First-principles data

Au2AgIn (P3m1, no. 156) by DFT-PBEsol -> K0 114 GPa
rock-salt ZrC (Fm-3m) by DFT-PBEsol -> K0 237 GPa [observed: bulk modulus = 223.1 GPa]